DFT results

Crystal & Symmetry & Theory & Result \\
\hline
Li2BeSi & F-43m & WC & heat of formation -0.17 eV per atom \\
Hf4O4TeS3 & I4mm & SevenNet-0+D3(BJ) (machine-learned potential) & K$_{0}$ 60 GPa \\